DFT results

crystal	symmetry	theory	reflectivity (450 nm) [%]	reflectivity (550 nm) [%]	reflectivity (633 nm) [%]	reflectivity (650 nm) [%]
CaAuIn	Pnma	r2SCAN	59	57	50	49
Ca₂Rh₃As	R-3m	r2SCAN	54	57	65	64